When Sb<sub>2</sub>STe<sub>2</sub> [R3m] is calculated with DFT (LDA) (remark: doubtful), the average electron effective mass is 0.13 m0.
When Mg<sub>4</sub>GeSiO<sub>8</sub> [P3m1] (uniaxial strain ∥ [0001]: -1.6%) is calculated with GLLB-SC (remark: doubtful: the differences between the cells may be largely numerical noise or rounding), the average electron effective mass is 0.51 m0.
We ran GFN1-xTB (tight binding) on W<sub>4</sub>S<sub>5</sub>Se<sub>3</sub> [P3m1] (biaxial ε<sub>∥</sub> = -2%, (0001) plane) and found that its average electron effective mass is 0.78 m0.
When Ge2ZrSiO6 [Amm2] is calculated with r2SCAN+rVV10, the average electron effective mass is 0.48 m0.
When NbTaMgO<sub>6</sub> [P-42<sub>1</sub>m] (+3% equibiaxial strain in (100), other strain components zero) is calculated with DFT (r2SCAN) (remark: doubtful), the average electron effective mass is 1.81 m0.
When Rb<sub>3</sub>Cl<sub>2</sub>Br [P-6m2] is calculated with PBE+D3(BJ), the average electron effective mass is 0.41 m0.
We ran GLLB-SC on Zn6S5Se [P3m1] (-2% biaxial strain in the (0001) plane) and found that its average electron effective mass is 0.20 m0.
Experiment gives CsI (CsCl type, Pm-3m) at ambient pressure an electron mass of 0.96 m_e (polaron mass). We ran DFT (PBEsol) on CsCl-type cesium iodide [Pm-3m] (at 8 gigapascals) and found that its average electron effective mass is 0.41 m0.
We ran DFT (r2SCAN) on Al<sub>2</sub>GaP<sub>3</sub> [I-4m2] (remark: doubtful) and found that its average electron effective mass is 0.33 m0.
When Cd<sub>3</sub>BeS<sub>2</sub>Se<sub>2</sub> [P3m1] (biaxial ε<sub>∥</sub> = -0.5%, (11-20) plane) is calculated with DFT (PBEsol), the average electron effective mass is 0.13 m0.
When Ga<sub>4</sub>TeSe<sub>3</sub> [P3m1] (+1% equibiaxial strain in (0001), other strain components zero) is calculated with PBE+D3, the average electron effective mass is 0.08 m0.
We ran DFT (PBEsol) on cesium magnesium fluoride [Pm-3m] (constrained to the RbMgF<sub>3</sub> lattice) and found that its average electron effective mass is 0.42 m0.
We ran DFT (PBE) on Mg<sub>2</sub>Cl<sub>3</sub>Br [P-6m2] and found that its average electron effective mass is 0.37 m0.
We ran PBEsol+D3(BJ) on tetraphosphorus pentasulfide [P2<sub>1</sub>/m] ([100], [010] shear strain component = +5.4%) (remark: doubtful) and found that its average electron effective mass is 0.84 m0.
When SnTi<sub>2</sub>Pb<sub>3</sub>O<sub>9</sub> [Cm] (biaxial ε<sub>∥</sub> = +1.5%, (001) plane) is calculated with DFT (PBE), the average electron effective mass is 0.97 m0.
We ran SCAN on Ga3AlO6 [Cm] and found that its average electron effective mass is 0.28 m0.
We ran DFT (PBEsol) on Zn3SSeTe [P3m1] and found that its average electron effective mass is 0.10 m0.
We ran DFT (PBEsol) on Te<sub>2</sub>Ta<sub>2</sub>Se<sub>9</sub> [Fdd2] and found that its average electron effective mass is 0.74 m0.
We ran DFT (PBE) on Ga<sub>5</sub>P<sub>3</sub>As<sub>2</sub> [R3m] (biaxial ε<sub>∥</sub> = -1.2%, (0001) plane) and found that its average electron effective mass is 0.07 m0.
When Ge<sub>2</sub>STe [Cm] (biaxial ε<sub>∥</sub> = -3%, (100) plane) is calculated with DFT (PBE) (remark: doubtful: the gap is so narrow that the bands may be inverted), the average electron effective mass is 0.20 m0.
When BiAgO<sub>2</sub> [C2/c] is calculated with DFT (PBEsol), the average electron effective mass is 0.47 m0.
We ran PW91 on lanthanum yttrium oxide [P3m1] (biaxial ε<sub>∥</sub> = +2.4%, (0001) plane) and found that its average electron effective mass is 1.04 m0.
When Ag<sub>7</sub>InO<sub>4</sub> [P2/m] is calculated with DFT (PBE), the average electron effective mass is 0.68 m0.
We ran DFT (r2SCAN) on double perovskite LiSr2ReO6 [Fm-3m] (+3% uniaxial strain along [111], other dimensions held) and found that its average electron effective mass is 1.00 m0.
When GaBNP [P-6m2] (biaxial ε<sub>∥</sub> = +1%, (0001) plane) is calculated with PBE+D3(BJ), the average electron effective mass is 0.23 m0.
When Al<sub>4</sub>ScYN<sub>6</sub> [Cm] (biaxial ε<sub>∥</sub> = -1.5%, (001) plane) is calculated with SCAN, the average electron effective mass is 0.46 m0.
When a sheet of In4Se3S is calculated with LAK, the average electron effective mass is 0.23 m0.
When Ca<sub>2</sub>Sr<sub>2</sub>Sb<sub>2</sub>O [Imm2] is calculated with DFT (PBEsol), the average electron effective mass is 0.20 m0.
When tantala [Pmmn] is calculated with DFT (PBE), the average electron effective mass is 0.43 m0.
We ran DFT (LDA) on InB<sub>2</sub>N<sub>3</sub> [P6<sub>3</sub>/mcm] and found that its average electron effective mass is 0.33 m0.
We ran DFT (PBEsol) on Sn<sub>2</sub>ZrBa<sub>3</sub>O<sub>9</sub> [Cmmm] (constrained to the Ba<sub>3</sub>ZrTi<sub>2</sub>O<sub>9</sub> lattice) and found that its average electron effective mass is 0.34 m0.
When Ge<sub>2</sub>ZrTiO<sub>8</sub> [P2] (biaxial ε<sub>∥</sub> = +0.75%, (001) plane) is calculated with DFT (r2SCAN), the average electron effective mass is 1.91 m0.